First-principles data

At the LDA level, an iron substitutional on molybdenum (site 2 of 2) in trigonal NbMo2TiS8 [P3m1, No. 156] (1 in 6) (remark: doubtful: it includes the strain energy of another functional's geometry) shows a substitution energy E_sub of 2.85 eV.
At the PET-OMat-S (machine-learned potential) level, a rhenium substitutional on tungsten in orthorhombic WCoP [Pnma, No. 62] (1 in 8) shows a substitution energy E_sub of 0.29 eV.
At the PBE level, nitrogen on a lattice site in a sheet of carbon (C) (1 in 32) (remark: doubtful: it includes the strain energy of another functional's geometry) shows a substitution energy E_sub of 0.87 eV.
At the PBEsol level, a lithium substitutional on nickel (site 2 of 3) in tetragonal Al4CuNi3 [P4/mmm, No. 123] (1 in 12) shows a substitution energy E_sub of 1.09 eV.
According to PBE+D3(BJ), a chlorine substitutional on selenium in hexagonal MoSeTe [P-6m2, No. 187] (1 in 8) (remark: doubtful) has a substitution energy E_sub of 0.74 eV.
At the r2SCAN level, an aluminum substitutional on tin (next to 2 C and 2 Ge) in triclinic SnSi2CGe2 [P1, No. 1] (1 in 6) shows a substitution energy E_sub of -1.18 eV.
At the PBE level, Ga substituting for Zn in Zn2SiO4 [I-42d] (1 in 8) shows a substitution energy E_sub of 1.01 eV.
According to PBEsol, an indium substitutional on zinc in monoclinic ZnCdMgO3 [Cm, No. 8] (1 in 6) has a substitution energy E_sub of 0.23 eV.
According to PET-OMat-S+D3(BJ) (machine-learned potential), Se substituting for S in cinnabar (HgS) [P3221] (1 in 12) has a substitution energy E_sub of 0.14 eV.
According to PBE+D3(BJ), a bismuth substitutional on sulfur (site 1 of 4) in monoclinic MoNbS4 [Cm, No. 8] (1 in 24) has a substitution energy E_sub of 1.80 eV.
According to PBE, a tungsten substitutional on titanium in hexagonal TiHfN2 [P-6m2, No. 187] (1 in 9) (remark: doubtful: it includes the strain energy of another functional's geometry) has a substitution energy E_sub of 2.80 eV.
According to PBE, a lead substitutional on indium (next to 3 As and 1 P) in monoclinic In5P2As3 [Cm, No. 8] (1 in 15) has a substitution energy E_sub of 1.15 eV.
At the MACE-MPA-0+D3(BJ) (machine-learned potential) level, a lead substitutional on lithium (next to 5 Li and 4 N) in rhombohedral Nb2Li16N8O [R-3, No. 148] (1 in 16) shows a substitution energy E_sub of 3.78 eV.
According to r2SCAN, P substituting for S in beta-NaS [P63/mmc] (1 in 16) (remark: doubtful: it includes the strain energy of another functional's geometry) has a substitution energy E_sub of 1.90 eV.
According to PBEsol, a boron substitutional on carbon in hexagonal TaScCO [P-6m2, No. 187] (1 in 8) has a substitution energy E_sub of 1.36 eV.
At the PBE level, a fluorine substitutional on oxygen in tetragonal ZnMgO2 [P-4m2, No. 115] (1 in 16) (remark: doubtful) shows a substitution energy E_sub of 0.21 eV.
At the PBEsol level, C substituting for B (site 2 of 2) in ScNbB4 [Pmmm] (1 in 16) (remark: doubtful: it includes the strain energy of another functional's geometry) shows a substitution energy E_sub of 1.41 eV.
According to SevenNet-l3i5+D3(BJ) (machine-learned potential), an antimony substitutional on tin in tetragonal SnZrBa2O6 [P4/mmm, No. 123] (1 in 4) has a substitution energy E_sub of 0.81 eV.
According to MACE-MPA-0 (machine-learned potential), a bismuth substitutional on tellurium in tetragonal Pb2TeS [P4/mmm, No. 123] (1 in 8) has a substitution energy E_sub of 1.32 eV.
According to PET-OMat-S (machine-learned potential), P substituting for S in NbMoS2Se2 [P-6m2] (1 in 8) (remark: doubtful: it includes the strain energy of another functional's geometry) has a substitution energy E_sub of 1.82 eV.
According to r2SCAN+D3(BJ)-ATM, a lanthanum substitutional on thorium in tetragonal ThSbTe [P4/nmm, No. 129] (1 in 8) (remark: doubtful: it includes the strain energy of another functional's geometry) has a substitution energy E_sub of -1.15 eV.
According to PBE, a lead substitutional on gallium (site 3 of 4) in triclinic AlGa2Li2Ge [P1, No. 1] (1 in 8) (remark: doubtful: it includes the strain energy of another functional's geometry) has a substitution energy E_sub of 0.65 eV.
According to MACE-MPA-0 (machine-learned potential), a vanadium substitutional on titanium (site 1 of 2) in monoclinic W3Ti3C5 [Cm, No. 8] (1 in 9) has a substitution energy E_sub of 0.85 eV.
According to SCAN, an indium substitutional on silicon in tetragonal NbSiAs [P4/nmm, No. 129] (1 in 8) (remark: doubtful: it includes the strain energy of another functional's geometry) has a substitution energy E_sub of 1.81 eV.